DFT results

1. Si(001)-2×1 with Cl termination, reaction BH3(g) + Cl* → BH2* + HCl(g) (exchange with a surface group; the two bonds swap partners) at a surface Si atom, simulation box cross-sectional area: 2.36 nm2: rev-vdW-DF2//r2SCAN+rVV10 (remark: not checked against measurements) ΔE$_{ads}$ of the pre-reaction complex (negative when bound) -0.22 eV, ΔE from infinitely separated reactants to infinitely separated products 0.65 eV, pre-desorption reaction energy E$_{rxn}$ (vs. separated reactants) 0.22 eV, energy change on desorption of the product molecule (adsorbed → gas) 0.43 eV